B1 neptunium monotelluride, (110) facet, 12.9 Å thick film | DFT (PBEsol) (remark: doubtful) | magnetic moment: 2.32 μB/atom
SrSnS2F (space group P4/nmm), neutral S-on-Sn antisite, 40-atom cell | r2SCAN meta-GGA | largest shift of a host atom: 0.216 Å
orthorhombic CV$_{2}$ (space group No. 60), (110) facet, 10.6 Å thick film | TASK | work function: 2.23 eV
rhombohedral Zn$_{5}$Mg$_{2}$S$_{7}$ (space group No. 160) | M06-2X | calculated widest gap near the Fermi level: 6.155 eV | calculated gap between filled and empty levels: 6.155 eV